With DFT (r2SCAN), we obtain for Ni3 P3 Sr1 (space group Pm3̄n, cubic) a net spin moment of 0.00 μ_B/atom. With hybrid DFT (HSE06), we obtain for B2 Ga2 Li2 O7 (space group P2₁/m, monoclinic) a net spin moment of 0.00 μ_B/atom. Calculations on Nb2 Ni1 Os5 (space group Amm2, orthorhombic) with DFT (r2SCAN) yield a cell volume per atom of 14.5 Å^3/atom. Calculations on Fe3Si (space group P63/mmc) with DFT (r2SCAN) yield an enthalpy of formation of -0.16 eV atom⁻¹. Experiment gives Fe3Si (Fm-3m) a formation enthalpy of -0.243 eV/atom (298 K).